Calculated properties

We ran DFT-PBEsol on the (130) surface of CrB-type VB [Cmcm] and found that its work function is 4.73 eV.

When Cu2VO3(AsO4) [Cm] is calculated with r2SCAN+U with independent particles and r2SCAN+U's gap, the difference in optical absorption threshold between polarizations is 0.16 eV, the electronic contribution to the relative permittivity at the independent-particle level is 4.62, the linear absorption coefficient at a wavelength of 589 nm is 0.00 per μm and the photovoltaic efficiency limit for an absorber thickness of 30 nm is 5.86 %.

When MgZr$_4$N$_5$ [I4/m] is calculated with linear response in r2SCAN, the electron-phonon coupling parameter λ$_{el}$-ph is 0.50.

We ran linear response in r2SCAN on YSc4O [Cmcm] and found that its electron-phonon coupling parameter λ$_{el}$-ph is 0.45.